First-principles data

monoclinic Mo₂WNbS₈ (Pm); r2SCAN (remark: doubtful); density of states within about 0.4 eV of the Fermi level 0.222 states/eV per atom
ScAlO3 (R32), neutral Sc-on-Al antisite, 40-atom cell; B3LYP; calculated widest gap near the Fermi level 6.479 eV; calculated gap between filled and empty levels 6.479 eV
tetragonal NiCoBaAs₂ (I4̄m2), (100) facet, 8.1 Å thin film; PET-OMat-S (machine-learned potential); surface energy 0.6 J/m2
spinel Ge₃N₄, indium on the germanium site (In_Ge) (4-fold site), substituted fraction x = 1/12; PBE (remark: doubtful: the moment doesn't fit the electron count, so bands are partly filled on this k-mesh); calculated widest gap near the Fermi level 1.663 eV; calculated gap between filled and empty levels 0.000 eV
vacancy-ordered double perovskite PbCs₂Cl₆ (Fm3̄m), antimony on the lead site (Sb_Pb), substituted fraction x = 1/4; PBE (remark: doubtful); mean distance from the doped site to its 6 nearest neighbours 2.508 Å
rhombohedral SnZnCTe (R3m), neutral tellurium on the zinc site (Te_Zn), 28-atom host supercell; PBE; density of states within about 0.4 eV of the Fermi level 0.246 states/eV per atom
LuScGa2O6 (P-3m1); PBEsol; elastic Debye temperature 524.8 K
rhombohedral LuYSe₂F₂ (R3̄m), (112̄0) facet, 8.1 Å thin film; r2SCAN+SOC (remark: doubtful: it includes the strain energy of another functional's geometry); surface energy 0.7 J/m2
monoclinic SnVSe₄ (P2/m); rev-vdW-DF2; density of states within about 0.2 eV of the Fermi level 0.588 states/eV per atom; spin polarisation near the Fermi level 28.26 %; largest spin moment on one atom 0.701 μB
trigonal GeBi₂Sb₂Te₇ (P3m1), neutral tellurium-site vacancy (V_Te) (site 7 of 7), 48-atom host supercell; rVV10; mean outward shift of the defect site's first shell of neighbours -0.235 Å; largest shift of a host atom 0.732 Å
orthorhombic CaBaSi₄ (C222₁), (110) facet, 13.0 Å thin film; WC; work function 2.4 eV
orthorhombic LiNaO₈Cl₂ (Amm2); GW (G0W0 from PBE); calculated band gap 9.1 eV
ZrTi2N3 (P-3m1); PBEsol; lattice constant a 3.061 Å; lattice constant c 7.488 Å; density 6.258 g/cm³; mean distance to the nearest neighbour 2.145 Å; shortest distance between two atoms 2.125 Å
scheelite-type NaO4I (I41/a), (001) surface, 11.7 Å film; PBE0@PBE; calculated band gap 5.1 eV
tetragonal AlNaGe (P4/nmm), (100) facet, 6.3 Å thin film; SCAN (remark: doubtful: it includes the strain energy of another functional's geometry); surface energy 0.7 J/m2
tetragonal SnPbO₂ (P4mm), two-dimensional (2D) nanosheet, 3L; r2SCAN (remark: doubtful: the gap is so narrow that the bands may be crossed or inverted); calculated smallest direct gap 0.135 eV